Computed values

Calculations on a substitutional Al impurity at the Zn site in hexagonal Nb<sub>2</sub>CuZn<sub>3</sub> in P6<sub>3</sub>/mmc (1 in 18) with DFT-r2SCAN yield a substitution energy of -0.82 eV.
Calculations on the (001) face of wolframite indium tantalate in P2/c (7.8 Å film) with DFT (LDA) (remark: doubtful: it includes the strain energy of another functional's geometry) yield a surface energy of 1.69 J/m2.
With DFT (LDA), we obtain for the (001) face of monoclinic In<sub>2</sub>S<sub>2</sub>Se in C2/c (14.9 Å film) an ionization energy of 6.41 eV.
Calculations on a substitutional Sn impurity at the Sb site in rhombohedral La<sub>2</sub>AsSb in R-3m (1 in 7) with DFT-r2SCAN yield a substitution energy of 1.92 eV.
With DFT-r2SCAN, we obtain for the (010) face of monoclinic TiAg<sub>2</sub>Cu<sub>3</sub>Al<sub>4</sub> in Cm (6.2 Å film) a density of states within about 0.2 eV of the Fermi level of 0.433 states/eV per atom.
With DFT-r2SCAN, we obtain for the (110) face of monoclinic LaZnAl in C2/m (11.8 Å film) a surface energy of 1.34 J/m2.
Calculations on a substitutional Sb impurity at the Cr site (6-fold site) in hexagonal Cr<sub>3</sub>GaC<sub>2</sub> in P6<sub>3</sub>/mmc (1 in 24) with DFT-PBEsol (remark: doubtful) yield a lattice constant a of 2.878 Å, a lattice constant c of 17.13 Å, a mean distance from the doped site to its 6 nearest neighbours of 2.150 Å and a change in volume per atom of 2.094 %.
With DFT-PBEsol, we obtain for hexagonal YAgSn in P6<sub>3</sub>mc a volume of 22.9 Å³/atom.
Calculations on a neutral Al monovacancy (12-fold site) in trigonal Nb<sub>3</sub>CrAl<sub>2</sub>C<sub>2</sub> in P3m1 (32-atom cell, from the pure elements) with DFT-HSE06 (remark: doubtful: it includes the strain energy of another functional's geometry) yield a defect formation energy of 3.64 eV.
With MACE-MPA-0 (machine-learned potential), we obtain for a neutral Al-on-Ag antisite (next to 8 Ag and 4 Al) in AgAl in C2/m (24-atom cell, Ag-rich) a defect formation energy of 0.31 eV.
With DFT-HSE06, we obtain for a neutral Al monovacancy (5-fold site) in tetragonal CaAgAl<sub>6</sub> in P4/mmm (32-atom cell, from the pure elements) (remark: doubtful: it includes the strain energy of another functional's geometry) a defect formation energy of 1.01 eV.
With BEEF-vdW, we obtain for a neutral Sr monovacancy (site 1 of 2) in orthorhombic Sr<sub>4</sub>MoAlO<sub>8</sub> in Cmmm (28-atom cell) a density of states within about 0.4 eV of the Fermi level of 0.001 states/eV per atom and a net spin moment of the cell of 0.000 μB.
With DFT-HSE06, we obtain for Te substituting for S (site 2 of 8) in Ag2CdZn3Ga2S8 in P1 (1 in 16) a calculated widest gap near the Fermi level of 2.387 eV and a calculated gap between filled and empty levels of 2.387 eV.
With r²SCAN+rVV10, we obtain for a substitutional Ni impurity at the Co site (site 3 of 3) in orthorhombic RuCo<sub>5</sub>Al<sub>6</sub> in Cmmm (10% Ni) a density of states within about 0.4 eV of the Fermi level of 0.333 states/eV per atom.
Calculations on the (010) surface of CaZnTeO5 in C2/c (9.2 Å film) with HISS+SOC (remark: doubtful: it includes the strain energy of another functional's geometry) yield a surface energy of 1.85 J/m2.
With DFT-PBEsol, we obtain for the (110) face of tetragonal Ti<sub>2</sub>WNi in P4/mmm (10.9 Å film) a surface energy of 2.51 J/m2.